crystal  symmetry  case  method  remark  result
monoclinic Ag₁₀Te₄SeS  C2  -  r2SCAN  -  shortest distance from Te to its first shell of neighbours 2.726 Å; longest distance from Te to its first shell of neighbours 3.097 Å
monoclinic ordered PbS₀.₇₅Te₀.₂₅  C2/m  -  HSE06  -  shortest distance from Te to its first shell of neighbours 3.155 Å; longest distance from Te to its first shell of neighbours 3.192 Å
monoclinic TaHfTeSSe₂  C2/m  -  r²SCAN+D3(BJ)  -  shortest distance from Te to its first shell of neighbours 2.799 Å; longest distance from Te to its first shell of neighbours 2.824 Å
Be4Mg2SeTe5  Cm  -  r2SCAN  -  shortest distance from Te to its first shell of neighbours 2.404 Å; longest distance from Te to its first shell of neighbours 2.776 Å
monoclinic Zn₆SSe₂Te₃  Pm  -  PBEsol  -  shortest distance from Te to its first shell of neighbours 2.586 Å; longest distance from Te to its first shell of neighbours 2.644 Å
rhombohedral Hg₃Cd₅Se₆Te₂  R3m  uniaxial strain ε = -1.5% along [11̄00]  r2SCAN  doubtful: the k-mesh, or the interpolation on it, may be too coarse  shortest distance from Te to its first shell of neighbours 2.783 Å
monoclinic SnGeSTe  Pm  -  r²SCAN+rVV10  -  shortest distance from Te to its first shell of neighbours 2.742 Å; longest distance from Te to its first shell of neighbours 2.916 Å
W2MoS4Te2  Cm  -  r²SCAN+D3(BJ)  -  shortest distance from Te to its first shell of neighbours 2.700 Å; longest distance from Te to its first shell of neighbours 2.716 Å
rhombohedral Hg₄SSe₂Te  R3m  under biaxial strain of +0.75% in the (101̄0) plane  r2SCAN  doubtful: the k-mesh, or the interpolation on it, may be too coarse  shortest distance from Te to its first shell of neighbours 2.793 Å
InGa5Te3Se3  Cm  -  r²SCAN+D3(BJ)  -  shortest distance from Te to its first shell of neighbours 2.633 Å; longest distance from Te to its first shell of neighbours 2.817 Å
monoclinic ReWS₂Te₂  Cm  -  r²SCAN+D3(BJ)  -  shortest distance from Te to its first shell of neighbours 2.643 Å; longest distance from Te to its first shell of neighbours 2.775 Å
Mo3PtS7Te  Pm  -  r²SCAN+D3(BJ)  -  shortest distance from Te to its first shell of neighbours 2.717 Å; longest distance from Te to its first shell of neighbours 2.717 Å
monoclinic Zn₂Hg₄CdBeTe₈  Cm  -  r2SCAN  -  shortest distance from Te to its first shell of neighbours 2.476 Å; longest distance from Te to its first shell of neighbours 2.877 Å
monoclinic Sn₄Ge₂Se₃Te₃  P2/m  -  r2SCAN  -  shortest distance from Te to its first shell of neighbours 2.982 Å; longest distance from Te to its first shell of neighbours 3.170 Å